Crystal; Symmetry; Method; Result
Ti2Ta2Rh; I4/mmm; r²SCAN; "Im ε_inter at ħω = 0.5 eV 69; Im ε_inter at ħω = 0.75 eV 73; Im ε_inter at ħω = 1 eV 48; Im ε_inter at ħω = 1.25 eV 44; Im ε_inter at ħω = 1.5 eV 33; Im ε_inter at ħω = 2 eV 20"
Ce2O2Se; P-3m1; r²SCAN; "formation energy relative to the convex hull 0.0 meV/atom; atomization energy per atom 6.55 eV atom⁻¹; ρ 6.51 g cm⁻³"
Zr3AuAl3 intermetallic; Cmcm; r²SCAN; "ħω_p (intraband, unscreened) 3.34 eV; unscreened plasma energy (minimum over polarisation directions) 2.29 eV; lowest plasmon energy ħω_pl 16.03 eV; fraction of incident sunlight absorbed by an opaque specimen 46 %; daylight transmission at 10 nm thickness 31 %; spectral width of the hyperbolic regime 0.00 eV"
ordered CdTe0.25Se0.75; P-43m; r2SCAN+rVV10; electron effective mass 0.10 m_e
Tl2TcBr4Cl2; C2/m; r2SCAN+rVV10; electron effective mass 1.60 m_e
Ba2RuCuN; P4/mmm; r2SCAN+rVV10; "intensity reflection coefficient at 450 nm 46 %; intensity reflection coefficient at 550 nm 48 %; intensity reflection coefficient at 633 nm 51 %; intensity reflection coefficient at 650 nm 52 %"
La3Co4Al4 intermetallic; I-43m; r²SCAN; ΔH_f -0.29 eV atom⁻¹
Y2MgRu5B2; P4/mbm; r²SCAN; cell volume per atom 14.5 Å³/atom
CaNi5Sn; Pnma; r²SCAN; "magnetization 0.17 T; P(E_F) -35 %"
PtC4O2N2H10Cl2; P-1; r2SCAN+rVV10; "K/μ 2.04; P-wave velocity V_P 2.91 km/s; shear sound velocity 1.59 km/s; v_m 1.77 km/s; Debye temperature θ_D 242 K; theoretical minimum κ_L 0.71 W/(m K)"
Cs3BiPu2Te6 (cesium bismuth plutonium telluride); C2/m; r2SCAN+rVV10; ΔH_f -1.22 eV atom⁻¹
C8H10CoN4O6S2; P-1; r2SCAN+rVV10; "elastic stiffness constant C45 -2.8 GPa; elastic stiffness constant C46 3.0 GPa; elastic stiffness constant C56 2.4 GPa"
La2CuSb4 (lanthanum copper antimonide); P-4m2; r2SCAN+rVV10; "Im ε_inter at ħω = 0.5 eV 32; Im ε_inter at ħω = 0.75 eV 21; Im ε_inter at ħω = 1 eV 22; Im ε_inter at ħω = 1.25 eV 12; Im ε_inter at ħω = 1.5 eV 8.1; Im ε_inter at ħω = 2 eV 9.3"
La5ZnSn2 intermetallic; I4/mcm; r²SCAN; DOS at the Fermi level 0.84 per eV per atom
Sc4TiCu5 intermetallic; P4/mmm; r²SCAN; "Im ε_inter at ħω = 3 eV 8.2; Im ε_inter at ħω = 5 eV 7.9"
Ba4As2Se; Fd-3m; r2SCAN+rVV10; "n(Ba 5p) per atom summed over filled states 6.0; occupied Ba 5p band center relative to the valence band maximum -12.77 eV; n(As 4s) per atom summed over filled states 1.8; occupied As 4s band center relative to the valence band maximum -8.28 eV; n(As 4p) per atom summed over filled states 5.0; occupied As 4p band center relative to the valence band maximum -0.33 eV"